First-principles data

r2SCAN predicts that an additional H atom in a-TaC (mean over cells) (remark: not checked against measurements; the glass itself settled at a site, which makes this unsure; a learned potential made the glass) has a ZPE correction to Es at the most stable site from H2 gas of 0.06 eV and a zero-point vibrational energy correction to the activation energy of diffusion of -0.03 eV.